Computed values

Within r²SCAN+rVV10, rubidium bismuth mercury bromide (RbBiHg$_2$Br$_8$) in P-1, no. 2 is found to have a principal EFG component V$_{zz}$ at the Rb site of -3.31 ×10²¹ V/m², an electric field gradient asymmetry η at the rubidium nucleus of 0.44, an unsigned quadrupole coupling constant (QCC) of Rb of 10.7 MHz, a highest Rb NQR frequency of 5.51 MHz, a principal EFG component V$_{zz}$ at the Bi site of -14.2 ×10²¹ V/m² and an electric field gradient asymmetry η at the bismuth nucleus of 0.44.
Within r2SCAN meta-GGA, LaNiPdAs2 in P4/nmm is found to have a B$_0$ of 121 GPa.